Computed values

- tellurobismuthite (Bi₂Te₃), Fe-for-Bi substitution (FeBi): r²SCAN+rVV10 distance from the Fe atom to its nearest neighbour, Te (charge 0) 2.70 Å, displacement of the Fe atom from the lattice site (charge 0) 0.21 Å, distance from the Fe atom to its nearest neighbour, Te (charge -1) 2.79 Å, displacement of the Fe atom from the lattice site (charge -1) 0.15 Å